Simulation summary

Ba2Sn3O8 (C2/m); HSE06; theoretical least direct gap: 4.40 eV
HgMgNa3O6Sb (C2, #5); HSE06; theoretical least direct gap: 2.89 eV